DFT results

Within PBEsol, HfZr₃Si₄Se₄ (I4mm) is found to have a mixing energy relative to ZrSiSe and HfSiSe in the P4/nmm structure of 0.033 meV per atom.